First-principles data

Sn(SeO3)2 in P21/c, no. 14, neutral vacant selenium site (VSe), Se-rich conditions
functional: r²SCAN
E_form: 5.63 eV